Computed values

Within GGA-PBEsol, the (11$\bar{2}$0) surface of InGaPAs in P3m1 (t$_{film}$ = 4.1 Å) is found to have an E$_{vac}$ − E$_{CBM}$ of 3.7 eV.

An atomically thin sheet of hafnium zirconium sulfide HfZrS$_{4}$ in C2/m (1 monolayer) was studied in DFT-LDA, where its E$_{vac}$ − E$_{CBM}$ equals 5.6 eV.